Simulation summary

formula & symmetry & case & method & remark & result \\
\hline
ScNbO4 & P-4m2 & - & MS2 & doubtful: it includes the strain energy of another functional's geometry & E_f -3.03 eV per atom \\
MoSi3C4 & P3m1 & +1.5% shear strain between [11-20] and [1-100] & PBEsol & - & N(E) within ~0.2 eV of EF 0.264 states/eV per atom; strain energy Es 0.792 meV/atom; shear component of the stress tensor 1.696 GPa \\
Mo3VTe8 & P-6m2 & +3% biaxial strain in the (0001) plane, other dimensions held & LDA & - & magnetic moment per atom 0.07 Bohr magnetons per atom \\
CuSn₄ & Ccce & - & PBE+SOC & - & computed band gap 0.00 eV \\
CrIr₃ & Pm-3m & - & PBE & - & frequency of the lowest Γ-point optical mode (negative values denote imaginary frequencies) 121.1 cm^-1 \\
CN₂Nb₃ & C2/m & - & PBE & - & incompressibility 297 GPa \\
AgNbO₂S & Ima2 & - & PBE & - & computed Eg (direct) 1.185 eV \\
CdHgPBr & Pmm2 & - & PBE+D3(BJ) & - & computed band gap 0.98 eV \\
AsPSe₃Y₄ & P-6m2 & - & PBEsol & - & E_f -1.42 eV per atom \\
GeSi4C5 & P3m1 & - & GFN1-xTB (tight binding) & - & harmonic mean of the directional hole effective masses 0.794 m0 \\
Mo2Si5C7 & R3m & +2% biaxial strain in the (0001) plane & GFN1-xTB (tight binding) & - & N(E) within ~0.4 eV of EF 0.285 states/eV per atom \\
BN₂Sc & P3m1 & - & PBEsol & - & frequency of the lowest Γ-point optical mode (negative values denote imaginary frequencies) 162.6 cm^-1; average ε∞ 7.801 \\